PET-MAD-S 1.6 (machine-learned potential) run on Sc4Zr5 in I4/mmm finished: formation enthalpy = 0.05 eV per atom
vdW-DF2 run on HfAg4Au4 in Cm (remark: doubtful: it includes the strain energy of another functional's geometry) finished: formation enthalpy = 0.01 eV per atom
r2SCAN meta-GGA run on Ag4TeSeS4 in Cm finished: formation enthalpy = -0.05 eV per atom
GGA-PBEsol run on Bi2Sb2As3P in Cm finished: formation enthalpy = 0.02 eV per atom